DFT results

formula & system & method & remark & thermodynamic transition level ε(+1/-1) relative to the 4H-SiC valence band maximum [eV] \\
\hline
interstitial H near the interface of nitrided SiO$_2$ on 4H-SiC(11$\bar{2}$0) & 2.1 Å from interface 1 in a-SiO$_2$, bonded to 1 N for q = +1 and to 1 Si for q = -1 & HISS & one site in one model; its depth differs with its charge; the same calculation in HSE06 missed its lab check & 3.05 \\